DFT results

A surface Ru atom (bonded to H and 9 Ru; level with the adsorbate-free surface's top heavy atom; one of 2 alike) beside the adsorbed product of the step BH3 → BH2* + H* on adsorbate-free Ru (0001) facet (coverage = 0.99/nm2) was studied in RPBE ΔSCF on r2SCAN+rVV10 geometries (remark: its lab check passed, but had no case like this; the product may have lower forms), where its Ru 3d5/2 core-level binding energy relative to E_F (calibrated against one experimental peak) equals 279.71 eV and its E_B(Ru 3d5/2) − E_B(substrate Ru 3d5/2) equals -0.29 eV.
A surface Ru atom (bonded to 6 Al and 4 Ru, and to Cl of the adsorbate; level with the adsorbate-free surface's top heavy atom; one of 4 alike) beside reacted PCl3 (split into P (on Al and Ru) and 3 × Cl (on Al and Ru)) on pristine RuAl (110) facet (coverage = 1.00/nm2) was studied in RPBE ΔSCF on r2SCAN+rVV10 geometries (remark: its lab check passed, but had no case like this; its calibration, in a metal, may not carry over; other products may be lower), where its Ru 3d5/2 core-level binding energy relative to E_F (calibrated against one experimental peak) equals 278.69 eV.
Within PBEsol ΔSCF on r2SCAN+rVV10 geometries, a Ru atom (bonded to 8 C) of gaseous dicarbonyl(cyclopentadienyl)(ethyl)ruthenium (RuCpEt(CO)2) (isolated gas-phase molecule) (remark: its lab check passed, but lacked some of these elements; its calibration, in a metal, may not carry over; less sure for a transition metal in a compound) is found to have a Ru 3d5/2 BE (vs. E_vac, one-point calibration to experiment) of 287.08 eV.
A Ru atom (bonded to 4 O, and to Cu of the surface) of intact adsorbed RuO4 on adsorbate-free Cu (111) facet (coverage = 1.14/nm2) was studied in RPBE ΔSCF on r2SCAN+rVV10 geometries (remark: its lab check passed, but had no case like this; its calibration, in a metal, may not carry over; less sure for a transition metal in a compound), where its Ru 3d5/2 core-level binding energy relative to E_F (calibrated against one experimental peak) equals 281.43 eV.